We ran r2SCAN with HSE06 band edges on a native Mg interstitial in barium magnesium fluoride BaMgF4 (#36) (at the chemical potential limit most favorable to the defect) (remark: further charges may be stable) and found that its ΔEf(q = +2) with the Fermi energy at the VBM is -12.74 eV, its ΔEf(q = +1) with the Fermi energy at the VBM is -4.79 eV and its ΔEf(q = 0) with the Fermi energy at the VBM is 4.09 eV.